Computed values

Calculations on ZnSe with 25% ZnS, doped with 10^15.3 cm⁻³ Li, grown at 1000 °C with anion share 0.83 and 10^−1 bar of hydrogen, annealed at 500 °C with HSE (33% exact exchange) defect and phase energies in mass action (remark: hydrogen from H2 or its compound with the anion, whichever gives it the lower chemical potential) yield a dopant supersaturation of -1.50 eV.
Calculations on CuScO2, doped with 10^17.5 cm⁻³ Mg, grown at 475 °C with anion share 0.55 and copper share 1 with HSE06 defect energies in mass-action equilibrium yield a dopant supersaturation of -0.184 eV.
Calculations on CuInSe₂ grown at 550 °C (anion share 1, Cu share 1) with Cd at a doping level of 10^18.6 cm⁻³ with our DFT code (r²SCAN) yield a dopant supersaturation of -0.422 eV.
With our DFT code (r²SCAN), we obtain for CuGaS2, doped with 10^18 cm⁻³ Zn, grown at 400 °C with anion share 1 and copper share 1 a dopant supersaturation of -0.443 eV.
With HSE (33% exact exchange) defect and phase energies in mass action, we obtain for GaAs–40% GaP solid solution with 10^17.9 cm⁻³ Be doping, grown at 600 °C (anion share 0.7) a dopant supersaturation of -0.229 eV.
With VASP (PBEsol with hybrid band edges), we obtain for CuGaS₂–CuGaSe₂ mixed crystal with 45% CuGaSe₂ and Zn impurities at a density of 10^16 cm⁻³ (growth conditions: 950 °C, anion share 1, copper share 1) a dopant supersaturation of -1.41 eV.